Simulation summary

GFN1-xTB (tight binding) gives W2S3Se (space group P3m1, no. 156) ((0001) in-plane biaxial strain of -1%) a calculated E_g^dir of 1.868 eV.
DFT (PBE) predicts that Zr3TiO6Te2 (space group Pm, no. 6) ((010) in-plane biaxial strain of -0.8%) (remark: doubtful: the gap is so narrow that the bands may be crossed or inverted) has a calculated E_g^dir of 0.273 eV.